Computed values

CaO3Se in R3c by r2SCAN => average volume per atom 14.6 Å3/atom
AlO5RuV in P2/c by r2SCAN+U => formation energy -2.31 eV per atom
Ni2In2O5 in P2/c by r2SCAN+U => crystal density 7.01 g/cc, formation energy with respect to competing phases 68 meV/atom
BeCN2 in R-3m by r2SCAN => crystal density 2.51 g/cc, formation energy with respect to competing phases 324 meV/atom, E_coh per atom 5.52 eV per atom